Calculations on the (011̄8) Ba₃Se₂SrTe₂ surface (space group R3̄m) with r2SCAN+rVV10 yield an ionization potential of 4.3 eV. With r2SCAN, we obtain for the (100) rock-salt strontium telluride surface (space group Fm3̄m) an ionization potential of 4.7 eV. Calculations on the (203) surface of Cu(NO3)2 (space group P41212) with r2SCAN+U+rVV10 yield an ionization potential of 7.0 eV. With r2SCAN+rVV10, we obtain for the (100) Cl₅Cs₃Mg surface (space group I4/mcm) an ionization potential of 6.0 eV. With r2SCAN, we obtain for the (010) surface of Na3TaO4 (space group Pmn21) an ionization potential of 5.4 eV. Calculations on the (0001) Ta₂Te₃ surface (space group R3̄m) with r2SCAN yield an ionization potential of 5.0 eV. Calculations on the (001) Be₂CaN₂ surface (space group I4/mcm) with r2SCAN yield an ionization potential of 2.0 eV. With r2SCAN+rVV10, we obtain for the (111̄) As₂BCs₃ surface (space group C2/c) an ionization potential of 2.8 eV. Calculations on the (11-1) surface of monoclinic ZrO2 (space group P21/c) with r2SCAN yield an ionization potential of 6.8 eV. Calculations on the (001) surface of TlAgCdTe2 (space group Pnma) with r2SCAN+rVV10 yield an ionization potential of 5.2 eV. Calculations on the (100) CuPSe₂ surface (space group P2₁/c) with r2SCAN+rVV10 yield an ionization potential of 5.1 eV. With r2SCAN, we obtain for the (111) surface of Na3LuF6 (space group Ia-3) an ionization potential of 7.5 eV. Calculations on the (001) ordered MgSe₀.₅S₁.₅ surface (space group P2₁) with r2SCAN+rVV10 yield an ionization potential of 5.8 eV. With r2SCAN+rVV10, we obtain for the (110) CrRb₄Se₄ surface (space group P4₂/nmc) an ionization potential of 3.4 eV. With r2SCAN+rVV10, we obtain for the (001) Nb₂O₈W surface (space group Pmmn) an ionization potential of 8.7 eV. With r2SCAN+rVV10, we obtain for the (100) Al₃Te₆Y surface (space group P2/m) an ionization potential of 5.2 eV. With r2SCAN, we obtain for the (102) surface of Ba2Si3O8 (space group P21) an ionization potential of 3.9 eV. With r2SCAN, we obtain for the (010) surface of Ca2AgReO6 (space group P21/c) an ionization potential of 5.6 eV. Calculations on the (0001) F₃O₃SbSe surface (space group P3̄) with r2SCAN+rVV10 yield an ionization potential of 10.2 eV. With r2SCAN+U, we obtain for the (001) surface of Cu3Fe4V6O24 (space group P-1) an ionization potential of 7.4 eV. With r2SCAN+rVV10, we obtain for the (100) OP₂Sr₃ surface (space group P4/mbm) an ionization potential of 2.5 eV. Calculations on the (112̄) AlInLa₂O₆ surface (space group P2₁/c) with r2SCAN yield an ionization potential of 6.1 eV. Calculations on the (101) CaO₄SrZn₂ surface (space group P2₁/m) with r2SCAN yield an ionization potential of 4.7 eV. Calculations on the (010) BaRh₂Se₄ surface (space group Pmmn) with r2SCAN+rVV10 yield an ionization potential of 1.9 eV.